Simulation summary

At the HISS level, SnCoNi2 (#216) shows a maximum local spin moment of 1.966 μB.

At the LDA+U+SOC level, PuK2Cl6 (#12) shows a maximum local spin moment of 3.681 μB and a largest single-atom μ_orb (magnitude) of 4.301 μB.

According to r2SCAN+SOC, ScVNO (P4/mmm) has a maximum local spin moment of 2.327 μB and a largest single-atom μ_orb (magnitude) of 0.025 μB.

At the HSEsol level, VMoW2Te8 (#156) shows a maximum local spin moment of 1.396 μB.

At the rVV10 level, MnSn2Se3S3 (#8) shows a maximum local spin moment of 2.978 μB.

According to HSE06 hybrid DFT, Gd3SbO7 (#63) has a maximum local spin moment of 6.844 μB.

At the PBE+U level, V2In3O9 (P21) shows a maximum local spin moment of 1.030 μB.

According to DFT-LDA, ReCaF6 (#148) (-1.6% uniaxial strain along [0001]) has a maximum local spin moment of 2.159 μB.

According to PBEsol+SOC, Ga2MnS2Se2 (#1) has a maximum local spin moment of 4.245 μB and a largest single-atom μ_orb (magnitude) of 0.010 μB.

According to DFT (PBEsol), Ca2RuBiO6 (Fm-3m) has a maximum local spin moment of 1.976 μB.

According to PBEsol+SOC, BiAuEu (#194) has a maximum local spin moment of 6.549 μB and a largest single-atom μ_orb (magnitude) of 0.288 μB.

At the MS1 level, MnK2CsSe4 (#121) (spins up-up-down) shows a maximum local spin moment of 2.053 μB and a relative total energy (ferromagnetic start = 0) of -1.829 meV per Mn atom.